| Formula | Space group | System | Theory | Remark | M_tot per cell [μB] | Highest spin magnetic moment among all atomic sites [μB] |
|---|---|---|---|---|---|---|
| monoclinic VTeSe4 | C2/m, monoclinic | Po(Te), 1/6 substitution | HSE06+D3(BJ) | - | 6.272 | 1.724 |
| Cd3ZnS2Se2 | Amm2 | neutral Cd vacancy (next to 4 S and 2 Se), 32-atom cell | DFT (LDA) | doubtful: the moment doesn't fit the electron count, so bands are partly filled on this k-mesh | 0.787 | 0.176 |